Simulation summary

formula  system  theory  remark  specific resistance added to the clean boundary's [fΩ m²]  specific resistance [fΩ m²]  mean electron reflection probability [%]  Landauer conductance per area [×10¹⁵ S/m²]
H-decorated Σ9 (114)[11̄0] symmetric tilt grain boundary in bcc W  interstitial, 2.35 solute atoms per nm²  PBEsol + SOC + Landauer transport  the same calculation in r2SCAN missed its lab check on pure metals' clean boundaries; may not be converged  -0.040  1.56  55.8  0.3574
Mo at the Σ3 (111)[1-10] symmetric tilt grain boundary (coherent twin) in fcc Ir  substituting for Ir, 1.3 solute atoms per nm²  r2SCAN + Landauer transport  this method missed its lab check on pure metals' clean boundaries; may not be converged  0.0652  0.163  23.6  1.446
W at the Σ17 [001] (530) STGB in Mo (bcc)  substituting for Mo, 3.46 solute atoms per nm²  PBEsol + Landauer transport  the same calculation in r2SCAN missed its lab check on pure metals' clean boundaries; the solute hardly binds there; the solute's site lies off the boundary plane; may not be converged  0  0.811  50.1  0.6176
B at the Σ5(001) twist GB in fcc Cu  interstitial, 1.56 solute atoms per nm²  PBEsol + Landauer transport  the same calculation in r2SCAN missed its lab check on pure metals' clean boundaries; the solute changed the boundary's structure; may not be converged  0.029  0.189  17.4  0.9173
Mo substituting for Al at the (112)[11̄0] symmetric tilt grain boundary in θ-CuAl₂  1.21 solute atoms per nm²  PBEsol + Landauer transport  the same calculation in r2SCAN missed its lab check on pure metals' clean boundaries; may include another fault beside the boundary; a lower structure may exist; may not be converged  0.298  0.814  45.5  0.5596
silicon at a Σ5 coincidence-site-lattice symmetric tilt boundary in fcc Al, (210) plane and [001] tilt axis  substituting for Al, 2.8 solute atoms per nm²  LAK + Landauer transport  the same calculation in r2SCAN missed its lab check on pure metals' clean boundaries; may not be converged  -0.003  0.447  38.2  0.8552
Mo_Sc substitution at the Σ5 (310)[001] STGB in Cu3Au-type Al₃Sc  0.95 solute atoms per nm²  r2SCAN + Landauer transport  this method missed its lab check on pure metals' clean boundaries; may not be converged  0.12  1.91  52.5  0.2748
Σ7(321)[1̄11] symmetric tilt GB of CsCl-type NiAl with Ti replacing Al  3.26 solute atoms per nm²  LAK + Landauer transport  the same calculation in r2SCAN missed its lab check on pure metals' clean boundaries; may not be converged  0.335  1.13  54.0  0.4797
(111)-twinned MnP-type NiSi with Ni replaced by Al at the twin boundary  2.63 solute atoms per nm²  PBEsol + Landauer transport  the same calculation in r2SCAN missed its lab check on pure metals' clean boundaries; the solute changed the boundary's structure; may not be converged  -0.19  1.28  44.3  0.3459
Si-containing (213̄1) twin boundary (TB) in HCP Ru  substituting for Ru, 3.21 solute atoms per nm²  r2SCAN + Landauer transport  this method missed its lab check on pure metals' clean boundaries; the solute changed the boundary's structure; may not be converged  0.217  0.984  59.8  0.6082